| Crystal | System | Method | Remark | Log10 of the permeability in mol/(m s Pa) (that cell's, dilute gas, 25 °C) | Log10 of the permeability in mol/(m s Pa) (that cell's, dilute gas, 200 °C) | Log10 of the permeability in mol/(m s Pa) (that cell's, dilute gas, 400 °C) |
|---|---|---|---|---|---|---|
| amorphous-phase LaAlO₃ | one N2 molecule, at one cell's bottleneck, centred 1.47 Å from the nearest atom of the undisturbed glass, closest contact N to O 2.46 Å | transition-state theory on r²SCAN+rVV10 | not checked against measurements; a learned potential made the glass; bonds of the glass change; the gas only turns or shifts at the saddle; one of the path's saddles is unconfirmed, so the barrier may be too low; a lower path may be missing; uncertain by an order of magnitude or more; a real film may be far more permeable | -64.5 | -46.2 | -36.9 |